When Ge1 H2 Mg2 O5 in Imm2, #44 (+1.5% shear strain between [010] and [001]) is calculated with PBE0@PBE, the theoretical minimum direct band gap is 6.534 eV.